First-principles data

Task: estimate the HSE06-D3//r2SCAN+rVV10 result for C₂H₆ on clean AlN(101̄0) (molecular adsorbate, areal density 1.08 nm⁻²) (remark: not checked against measurements).
Answer: adsorption energy (negative if bound) -0.59 eV

Task: estimate the RPBE//rev-vdW-DF2 result for (CH₃)₃CNH₂ adsorbed on aluminum-terminated Al₃Ta(110) after deposition of 17.2 at./nm² of aluminum (1.4 nm² surface supercell) (remark: the same calculation in rev-vdW-DF2 missed its lab check on clean surfaces).
Answer: adsorption energy (negative if bound) -0.28 eV and change in adsorption energy from the clean surface (positive if weaker) 0.16 eV

Task: estimate the RPBE-D3//r2SCAN+rVV10 result for NF₃ on clean GaAs(110) (molecular adsorbate, areal density 0.74 nm⁻²) (remark: the same calculation in r2SCAN+rVV10 missed its lab check; at best metastable, as a reacted form is lower in r2SCAN+rVV10).
Answer: adsorption energy (negative if bound) -0.06 eV

Task: estimate the RPBE-D3//r2SCAN+rVV10 result for N2O adsorbed on a free monolayer of WSe2 (coverage 0.66 per nm², intact) (remark: not checked against measurements).
Answer: adsorption energy (negative if bound) -0.19 eV

Task: estimate the r2SCAN+rVV10 result for Co(CO)3(NO) adsorbed on bare monoclinic HfO2(-111) (coverage 0.76 per nm², intact) (remark: not checked against measurements).
Answer: adsorption energy (negative if bound) -1.47 eV

Q: What does RPBE//rev-vdW-DF2 give for Al(CH3)2Cl adsorbed on Al/Ir-terminated IrAl(110) precovered with 2.9 CH2CHCH2 per nm² (1.02 nm² cell) (remark: the same calculation in rev-vdW-DF2 missed its lab check on clean surfaces)?
A: The adsorption energy (negative if bound) is -0.13 eV and the change in adsorption energy from the clean surface (positive if weaker) is 0.74 eV.

Q: What does rev-vdW-DF2//r2SCAN+rVV10 give for acetylacetone (enol) adsorbed on Si(111), with one OH on each top Si atom (coverage 0.87 per nm², intact) (remark: not checked against measurements; an idealized termination)?
A: The adsorption energy (negative if bound) is -0.76 eV.

Task: estimate the RPBE//rev-vdW-DF2 result for Ni(iPr-amd)2 adsorbed on Ni/Si-terminated NiSi(111) precovered with 1.3 N(CH3)2 per nm² (1.54 nm² cell, iPr-amd: N,N'-diisopropylacetamidinate) (remark: the same calculation in rev-vdW-DF2 missed its lab check on clean surfaces; the layer rearranges into a higher form than its reference, and a lower one may exist).
Answer: adsorption energy (negative if bound) 1.30 eV and change in adsorption energy from the clean surface (positive if weaker) 1.40 eV

Task: estimate the RPBE//rev-vdW-DF2 result for N₂H₄* on CH₂CHCH₂-precovered Mo(321), 2.7 CH₂CHCH₂ nm⁻² (1.11 nm² surface supercell) (remark: the same calculation in rev-vdW-DF2 missed its lab check on clean surfaces; the layer rearranges into a higher form than its reference, and a lower one may exist).
Answer: adsorption energy (negative if bound) -0.22 eV and change in adsorption energy from the clean surface (positive if weaker) 0.92 eV

Q: What does r2SCAN+rVV10 give for SiHCl₃ on a fluorinated bixbyite In₂O₃(111) slab with 3.4 F in bridging sites per nm² (molecular adsorbate, areal density 0.56 nm⁻²) (remark: not checked against measurements; at best metastable, as a reacted form is lower in r2SCAN+rVV10)?
A: The adsorption energy (negative if bound) is -1.05 eV.

Q: What does RPBE//rev-vdW-DF2 give for HF on Si-terminated tetragonal MoSi₂(112) with 16.9 preadsorbed F atoms per nm² (1.24 nm² surface supercell) (remark: the same calculation in rev-vdW-DF2 missed its lab check on clean surfaces; the surface itself rearranges; the layer has a lower arrangement that the search missed; may include a further rebuilding of the surface)?
A: The adsorption energy (negative if bound) is 0.00 eV and the change in adsorption energy from the clean surface (positive if weaker) is 0.10 eV.

Q: What does optB88-vdW//rev-vdW-DF2 give for the Al(CH₃)₃ adsorbate on the CoAl(110) slab with mixed Al–Co termination and a pre-existing adlayer of 6.6 CO units per nm² (0.91 nm² surface supercell) (remark: the same calculation in rev-vdW-DF2 missed its lab check on clean surfaces; an adsorbed state may be short-lived)?
A: The adsorption energy (negative if bound) is -0.75 eV.

Task: estimate the HSE06-D3//r2SCAN+rVV10 result for ZrCl₄ on 1 ML H-capped 4H-SiC(0001̄) (one H atop each top C) (molecular adsorbate, areal density 1.02 nm⁻²) (remark: not checked against measurements).
Answer: adsorption energy (negative if bound) -0.62 eV

Task: estimate the RPBE//rev-vdW-DF2 result for Ir(acac)(CO)₂ adsorbed on Ir(111) precovered with 23.0 B per nm² (1.61 nm² cell, acac: acetylacetonate) (remark: the same calculation in rev-vdW-DF2 missed its lab check on clean surfaces; the layer has a lower arrangement that the search missed; the search may have missed a lower arrangement of the layer).
Answer: adsorption energy (negative if bound) -0.58 eV

Task: estimate the rev-vdW-DF2 result for atomic I adsorbed on Si-terminated tetragonal WSi2(112) precovered with 6.4 Br per nm² (1.24 nm² cell) (remark: this method missed its lab check on clean surfaces; the surface itself rearranges; the layer rearranges into a higher form than its reference, and a lower one may exist; the layer has a lower arrangement that the search missed).
Answer: adsorption energy (negative if bound) -2.06 eV and change in adsorption energy from the clean surface (positive if weaker) 0.69 eV

Q: What does r2SCAN+rVV10 give for SiMe3(NMe2) adsorbed on Cu(100), with half a layer of Cl in fourfold hollows (c(2×2)) (coverage 0.99 per nm², intact) (remark: not checked against measurements)?
A: The adsorption energy (negative if bound) is -0.58 eV.